First-principles data

Task: estimate the transition-state theory on rev-vdW-DF2//r2SCAN+rVV10 result for the reaction O-H* + SiH3(NiPr2) → O-SiH2(NiPr2)* + H2 (first ligand exchange) on OH-covered a-SiO2 with 4.1 OH sites per nm² (1.45 nm² cell) (remark: r2SCAN+rVV10 missed its lab check on barriers; one patch of a glass that a learned potential made).
Answer: log10 of the rate constant of crossing the barrier in s⁻¹ (from the adsorbed state, 100 °C) -7.1, log10 of the rate constant of crossing the barrier in s⁻¹ (from the adsorbed state, 200 °C) -2.9, log10 of the rate constant of crossing the barrier in s⁻¹ (from the adsorbed state, 300 °C) -0.2 and log10 of the rate constant of crossing the barrier in s⁻¹ (from the adsorbed state, 400 °C) 1.7